DFT results

Formula  System  Theory  Remark  E_des of the gas-phase product [eV]
OH-terminated amorphous SiO2 (4.1 OH nm⁻²)  reaction O-H* + SiH(NMe2)3 → O-Si(NMe2)3* + H2 (first ligand exchange), periodic cell with a 1.45 nm² cross section  rev-vdW-DF2//r²SCAN+rVV10  not checked against measurements; includes a rearrangement after desorption; one patch of a glass that a learned potential made  -0.17